Within hybrid DFT (HSE06), the (11-20) face of potassium strontium antimonide (KSrSb) (P6₃/mmc) (11.5 Å thick layer) is found to have an electron affinity (EA) of 2.37 eV.